Simulation summary

| Formula | System | Method | Remark | Core-level O 1s binding energy (from the vacuum level of the adsorbate-free surface, calibrated to one measured line) [eV] | Core-level O 1s binding-energy shift (relative to the substrate's own line) [eV] |
|---|---|---|---|---|---|
| amorphous SiO2 with 4.1 OH per nm² | surface O atom (bonded to Si, and to Si of the adsorbate; 0.4 Å below the adsorbate-free surface's top heavy atom) beside the adsorbed product of the step O-H* + Si(OEt)4 → O-Si(OEt)3* + EtOH, coverage 0.69 per nm² | HSE06 ΔSCF on r2SCAN+rVV10 geometries | its lab check passed, but had no case like this; one small patch, and a learned potential made the glass; the surface is metastable, as it has a lower form; the product may have lower forms | 537.91 | -0.26 |